First-principles data

Compound	Case	Method	Remark	log10 k at 100 °C (high-pressure limit, k in cm³ molecule⁻¹ s⁻¹)	log10 k at 200 °C (high-pressure limit, k in cm³ molecule⁻¹ s⁻¹)	log10 k at 300 °C (high-pressure limit, k in cm³ molecule⁻¹ s⁻¹)	log10 k at 400 °C (high-pressure limit, k in cm³ molecule⁻¹ s⁻¹)
ligand redistribution RuCl2(CO)3(g) + Si2H6(g) → RuHCl(CO)3(g) + SiH3SiH2Cl(g)	-	transition-state theory with Eckart tunneling on PBE0-D3(BJ)//ωB97X-D3(BJ)	not checked against measurements; overstated, as the saddle lies below the reactants	-9.6	-10.1	-10.9	-11.6
the gas-phase reaction RuO4 + HOSiH2OSiH2OH → RuO3(OSiH2OSiH2OH)(OH)	second reactant: a molecular model of a pair of neighbouring silanols; surface modeled: silica	transition-state theory with Eckart tunneling on PW6B95-D3(BJ)//ωB97X-D3(BJ)	not checked against measurements; a proton relay through the neighboring OH wasn't searched, and can be far lower	-30.3	-27.2	-25.1	-23.6
vapor-phase conversion of ZrF4 and SiH3 into ZrF3 and SiH3F by an abstraction mechanism	-	transition-state theory with Eckart tunneling on PBE0-D3(BJ)//ωB97X-D3(BJ)	not checked against measurements	-17.4	-16.4	-15.7	-15.2
the gas-phase protolysis Ga(CH3)3 + HI → Ga(CH3)2I + CH4	-	transition-state theory with Eckart tunneling on ωB97M-V//ωB97X-D3(BJ)	this method missed its lab check on rates	-16.6	-15.9	-15.3	-14.9
the gas-phase oxidative addition Ru(dmbd)(CO)2 + CH4 → RuH(dmbd)(CH3)(CO)2	dmbd: 2,3-dimethylbutadiene	transition-state theory with Eckart tunneling on r²SCAN-D4//ωB97X-D3(BJ)	the same calculation in ωB97M-V missed its lab check on rates; may be far slower at low pressure	-21.8	-20.1	-18.8	-17.9
the gas-phase reaction Al(CH3)3 + SiH(OSiH3)3 → AlH(CH3)2 + Si(CH3)(OSiH3)3	second reactant: a molecular model of a hydride; surface modeled: silica	transition-state theory with Eckart tunneling on ωB97M-V//ωB97X-D3(BJ)	not checked against measurements	-27.8	-25.3	-23.6	-22.4
formation of W(SiH2ClO)ClF4 from WOF4 and SiH2Cl2 via gas-phase addition	-	transition-state theory with Eckart tunneling on PW6B95-D3(BJ)//ωB97X-D3(BJ)	not checked against measurements; may be far slower at low pressure	-25.1	-22.9	-21.5	-20.4
the gas-phase reaction MoOF4 + SiF(OH)(OSiH3)2 → MoO(OSiF(OSiH3)2)F3 + HF	second reactant: a molecular model of a silanol beside a fluoride; surface modeled: silica	transition-state theory with Eckart tunneling on ωB97M-V//ωB97X-D3(BJ) (ωB97X-V for some structures)	not checked against measurements	-18.3	-17.9	-17.6	-17.4
gas-phase protolysis MoCp(CO)2(NO) + HCOOH → Mo(HCOO)(CO)2(NO) + CpH	-	transition-state theory with Eckart tunneling on ωB97M-V//ωB97X-D3(BJ)	this method missed its lab check on rates	-33.4	-29.6	-27.0	-25.2
gas-phase reaction Si(OCH3)3(CH2CH2CH3) + Si(OH)2(OSiH3)2 → Si(OCH3)2(CH2CH2CH3)(OSi(OH)(OSiH3)2) + CH3OH	second reactant: a molecular model of a geminal silanol; surface modeled: silica	transition-state theory with Eckart tunneling on PBE0-D3(BJ)//ωB97X-D3(BJ)	not checked against measurements	-26.8	-25.0	-23.8	-22.9
ligand redistribution SiHCl3(g) + SiH2Cl2(g) → SiCl4(g) + SiH3Cl(g)	-	transition-state theory with Eckart tunneling on r²SCAN-D4//ωB97X-D3(BJ)	not checked against measurements	-39.6	-34.3	-30.9	-28.4
ligand redistribution SiH2Cl2(g) + BH3(g) → SiH3Cl(g) + BH2Cl(g)	-	transition-state theory with Eckart tunneling on PBE0-D3(BJ)//ωB97X-D3(BJ)	not checked against measurements	-17.1	-16.3	-15.7	-15.3
gas-phase formation of Al(CH3)2(OOH) and CH4 from Al(CH3)3 and H2O2 by protonolysis	-	transition-state theory with Eckart tunneling on CCSD(T)//ωB97X-D3(BJ)	the same calculation in ωB97M-V missed its lab check on rates; overstated, as the saddle lies below the reactants	-13.7	-13.7	-13.6	-13.5
abstraction reaction TiF4 + H → TiF3 + HF in the gas phase	-	transition-state theory with Eckart tunneling on PW6B95-D3(BJ)//ωB97X-D3(BJ)	not checked against measurements	-20.5	-18.3	-16.8	-15.7
the gas-phase silylation ScCp2Cl + SiH4 → Sc(SiH3)Cp2 + HCl	-	transition-state theory with Eckart tunneling on PBE0-D3(BJ)//ωB97X-D3(BJ)	not checked against measurements	-35.3	-29.9	-26.6	-24.4
gas-phase reaction HfCpCl3 + Si(CH3)(OSiH3)3 → Hf(CH3)Cl3 + Si(OSiH3)3(cyclo[CHCHCHCHCH])	second reactant: a molecular model of a methyl; surface modeled: a low-k organosilicate	transition-state theory with Eckart tunneling on PW6B95-D3(BJ)//ωB97X-D3(BJ)	not checked against measurements; another of the model's groups binds in the highest saddle, which may lie too low; part of the path wasn't followed, so the barrier may be higher	-49.0	-42.4	-38.0	-34.9
the gas-phase oxidative addition RhCp(CO) + CH3OH → RhH(CH3O)Cp(CO)	-	transition-state theory with Eckart tunneling on CCSD(T)//ωB97X-D3(BJ)	the same calculation in ωB97M-V missed its lab check on rates; may be far slower at low pressure; its basis overbinds saddles with such heavy atoms, so the barrier is probably too low	-14.8	-14.8	-14.8	-14.8
gas-phase abstraction Ir(acac)(CO)2 + CH3 → Ir(CH3C(O)CHC(CH2)O)(CO)2 + CH4	acac: acetylacetonate	transition-state theory with Eckart tunneling on r²SCAN-D4//ωB97X-D3(BJ)	not checked against measurements	-15.3	-14.9	-14.5	-14.3
reaction TaBr5(g) + SiH2Cl2(g) → Ta(SiHCl2)Br4(g) + HBr(g)	-	transition-state theory with Eckart tunneling on PW6B95-D3(BJ)//ωB97X-D3(BJ)	not checked against measurements	-32.7	-28.9	-26.4	-24.6
gas-phase abstraction Cu(iPr-amd) + Cl → Cu(CH3CH(CH3)NC(CH3)NC(CH3)CH3) + HCl	iPr-amd: N,N'-diisopropylacetamidinate	transition-state theory with Eckart tunneling on r²SCAN-D4//ωB97X-D3(BJ)	not checked against measurements; in ωB97M-V at 300 °C it's limited by collisions, so only an upper bound; overstated, as the saddle lies below the reactants; the pair may be trapped as a complex	-9.4	-9.3	-9.3	-9.3
vapor-phase conversion of RhCl(CO)2 and CH3 into Rh(CO)2 and CH3Cl by an abstraction mechanism	-	transition-state theory with Eckart tunneling on CCSD(T)//ωB97X-D3(BJ)	not checked against measurements; the pair may be trapped as a complex; its basis overbinds saddles with such heavy atoms, so the barrier is probably too low	-18.5	-17.5	-16.7	-16.2
ligand redistribution NbCl5(g) + AlH3(g) → NbHCl4(g) + AlH2Cl(g)	-	transition-state theory with Eckart tunneling on ωB97M-V//ωB97X-D3(BJ)	not checked against measurements; in ωB97M-V at 300 °C it's limited by collisions, so only an upper bound; overstated, as the saddle lies below the reactants	-9.4	-9.3	-9.3	-9.2
the gas-phase oxidative addition Ir(acac)(CO) + H2O → IrH(acac)(OH)(CO)	acac: acetylacetonate	transition-state theory with Eckart tunneling on PBE0-D3(BJ)//ωB97X-D3(BJ)	the same calculation in ωB97M-V missed its lab check on rates; overstated, as the saddle lies below the reactants; may be far slower at low pressure	-9.3	-9.3	-9.5	-9.9
gas-phase protolysis Pt(CH3)3Cp + CH3OH → Pt(CH3O)(CH3)2Cp + CH4	-	transition-state theory with Eckart tunneling on ωB97M-V//ωB97X-D3(BJ)	this method missed its lab check on rates	-40.5	-35.2	-31.6	-29.1
gas-phase reaction of NbF5 with (CH3)3CNH2 to form Nb((CH3)3CNH)F4 by proton transfer and HF elimination	-	transition-state theory with Eckart tunneling on PBE0-D3(BJ)//ωB97X-D3(BJ)	the same calculation in ωB97M-V missed its lab check on rates; the pair may be trapped as a complex	-19.9	-18.7	-17.9	-17.3
gas-phase ligand exchange TiCpCl3 + AlH3 → TiHCpCl2 + AlH2Cl	-	transition-state theory with Eckart tunneling on r²SCAN-D4//ωB97X-D3(BJ)	not checked against measurements; in ωB97M-V at 300 °C it's limited by collisions, so only an upper bound; overstated, as the saddle lies below the reactants	-9.5	-9.4	-9.4	-9.6
gas-phase reaction MoOCl4 + cyclo[OSiH2OSiH2] → MoO(OSiH2OSiH2Cl)Cl3	second reactant: a molecular model of a siloxane ring of two Si; surface modeled: silica	transition-state theory with Eckart tunneling on PBE0-D3(BJ)//ωB97X-D3(BJ)	not checked against measurements; overstated, as the saddle lies below the reactants	-11.2	-11.9	-12.3	-12.6
ligand redistribution SiH2I2(g) + SiH2Cl2(g) → SiHClI2(g) + SiH3Cl(g)	-	transition-state theory with Eckart tunneling on r²SCAN-D4//ωB97X-D3(BJ)	not checked against measurements	-37.5	-32.7	-29.6	-27.3
formation of MoO(NH2)(OH)I2 from MoO2I2 and NH3 via gas-phase addition	-	transition-state theory with Eckart tunneling on PW6B95-D3(BJ)//ωB97X-D3(BJ)	not checked against measurements; may be far slower at low pressure	-27.2	-24.4	-22.5	-21.1
gas-phase ligand exchange NbH3Cp2 + SiH3N(CH3)2 → NbH2(N(CH3)2)Cp2 + SiH4	-	transition-state theory with Eckart tunneling on PW6B95-D3(BJ)//ωB97X-D3(BJ)	not checked against measurements	-35.2	-31.3	-28.7	-26.8
ligand redistribution HfCl4(g) + SiH(CH3)3(g) → HfHCl3(g) + SiCl(CH3)3(g)	-	transition-state theory with Eckart tunneling on r²SCAN-D4//ωB97X-D3(BJ)	not checked against measurements	-27.9	-25.1	-23.3	-22.0
formation of MoO(OH)2Br2 from MoO2Br2 and H2O via gas-phase addition	-	transition-state theory with Eckart tunneling on PBE0-D3(BJ)//ωB97X-D3(BJ)	not checked against measurements; may be far slower at low pressure	-23.1	-21.2	-19.9	-19.0